Simulation summary

1. Au1 Rh3 Y4 (P4/mmm), lanthanum atom occupying an yttrium lattice site (13-fold site), site fraction 1/16: r²SCAN density of states within about 0.4 eV of the Fermi level 0.537 states/eV per atom
2. Al6 Au2 Pd1 (100) surface (Immm), 6.3-Å-thick slab: r²SCAN (remark: doubtful) density of states within about 0.2 eV of the Fermi level 0.322 states/eV per atom
3. Ag6 Au1 Zn2, thin (110)-oriented layer, about 11 Å thick, orientation given in the ordered crystal's axes, with copper in place of the outermost silver: HSE06 computed band gap 0.00 eV
4. Al2 C3 Hf8 N3 (P-3m1), arsenic atom occupying a nitrogen lattice site (site 2 of 2), site fraction 1/9: r²SCAN (remark: doubtful) substitution energy 4.22 eV